Calculated properties

* hydroxylated, reconstructed tetragonal SrTiO3(001) with a SrO termination, twofold Sr-bridging OH and lattice OH, after adsorbing 6.6 HF per nm², reaction HF(g) → HF(surface, split or whole), 1.21 nm^2 surface supercell: RPBE//r2SCAN+rVV10 (remark: not checked against measurements; a rebuilt layer, which a real surface needn't reach) mean reaction energy (from zero up to this coverage) -1.14 eV, mean reaction energy (from 5.0 per nm² up to this coverage) -0.88 eV